First-principles data

Task: estimate the ωB97M-V without VV10//ωB97X-D3(BJ) result for gaseous SnCpCl3 (name: trichloro(cyclopentadienyl)tin).
Answer: μ 2.98 D

Q: What does scalar-relativistic r²SCAN give for the nitrogen–selenium neutral-atom pair in isolation (μ < 0 if Se is δ−, lowest-energy electronic solution found)?
A: The electric dipole moment μ(r = 0.4 Å) is -0.69 D, the electric dipole moment μ(r = 0.45 Å) is 0.31 D, the electric dipole moment μ(r = 0.5 Å) is 1.21 D, the electric dipole moment μ(r = 0.6 Å) is -2.00 D, the electric dipole moment μ(r = 0.7 Å) is -2.49 D and the electric dipole moment μ(r = 0.8 Å) is -0.25 D.

Q: What does rev-vdW-DF2 give for gaseous Ga(PMe3)ClH2 (from the crystal with space group P21, 2 formula units per primitive cell)?
A: The dipole moment μ is 6.80 D, the lowest harmonic wavenumber is 44 cm^-1, the average Ga-Cl bond distance is 2.245 Å and the average Ga-P bond distance is 2.436 Å.

Task: estimate the scalar-relativistic r²SCAN result for the carbon–copper neutral-atom pair in isolation (μ < 0 if Cu is δ−, lowest-energy electronic solution found).
Answer: electric dipole moment μ(r = 0.125 Å) -0.80 D, electric dipole moment μ(r = 0.15 Å) -0.40 D, electric dipole moment μ(r = 0.2 Å) -0.22 D, electric dipole moment μ(r = 0.25 Å) -0.47 D, electric dipole moment μ(r = 0.3 Å) -0.85 D and electric dipole moment μ(r = 0.35 Å) -1.27 D

Task: estimate the scalar-relativistic r²SCAN result for an isolated pair of neutral Os and Bi atoms (lowest electronic state found, positive if the Bi end is positive).
Answer: electric dipole moment μ(r = 0.45 Å) -0.32 D, electric dipole moment μ(r = 0.5 Å) 1.81 D, electric dipole moment μ(r = 0.6 Å) 2.50 D, electric dipole moment μ(r = 0.7 Å) 3.54 D, electric dipole moment μ(r = 0.8 Å) 3.34 D and electric dipole moment μ(r = 0.9 Å) 2.98 D

Task: estimate the ωB97M-V without VV10//ωB97X-D3(BJ) result for gaseous NbCl5(NH3) (name: amminepentachloroniobium).
Answer: μ 3.89 D

Q: What does ωB97M-V without VV10//ωB97X-D3(BJ) give for gaseous Mo(CO)5(PH3) (name: pentacarbonyl(phosphine)molybdenum)?
A: The μ is 3.45 D.

Task: estimate the rev-vdW-DF2 result for gaseous Cr(C6H6)(CO)3 (from the crystal with space group P21/m, 2 formula units per primitive cell).
Answer: dipole moment μ 5.76 D, lowest harmonic wavenumber 22 cm^-1 and average Cr-C bond distance 2.081 Å